| Crystal | Functional | Remark | Thermochemical threshold energy at 0 K [eV] |
|---|---|---|---|
| gas-phase dissociative ionization e⁻ + SeMe(NCO) → SeMe⁺ + NCO + 2 e⁻ | ωB97M-V//ωB97X-D3(BJ) | not checked against measurements | 11.40 |
| gas-phase reaction e + As(OH)$_{2}$ → OH⁺ + As(OH) + 2e | PBE0-D3(BJ)//ωB97X-D3(BJ) | not checked against measurements | 16.42 |
| gas-phase reaction e + LiH → Li⁺ + H + 2e | r2SCAN-D4//ωB97X-D3(BJ) | not checked against measurements | 7.67 |
| dissociative attachment of a free electron to AlCl2(NCO) (gas phase, products AlCl(NCO)⁻ and Cl) | ωB97M-V//ωB97X-D3(BJ) | not checked against measurements | 2.66 |